Calculated properties

Within HISS, interstitial H near the interface of amorphous Al2O3 on amorphous SiO2 (3.5 Å into the amorphous SiO2 from interface 2, bonded to 1 O at charge +1, bonded to 2 Al at charge -1) (remark: one site in one model; a metastable level in HSE06; its depth differs with its charge; the same calculation in HSE06 missed its lab check) is found to have an ε(0/-1) − E_VBM, a-Al2O3 of 3.00 eV.